DFT results

crystal, case, theory, remark, core-level Se 3d binding-energy shift (relative to the perfect crystal) [eV], initial-state part of the Se 3d shift (relative to the perfect crystal) [eV], final-state (screening) part of the Se 3d shift (relative to the perfect crystal) [eV]
2H-tungsten diselenide, "Mo(W) defect, 2H polytype, at the measured lattice, charge 0, atom: Se with 1 Mo at 2.52 Å and 2 W at 2.52 Å, 2.5 Å from the defect", r2SCAN ΔSCF, "such values missed their lab check, which had only other elements", -0.05, -0.02, -0.03